Computed values

compound, symmetry, system, method, largest shift of a host atom [Å]
Hf5S3Se5Te2, P3m1, "neutral Se self-interstitial, 45-atom cell", r²SCAN+D3(BJ), 2.379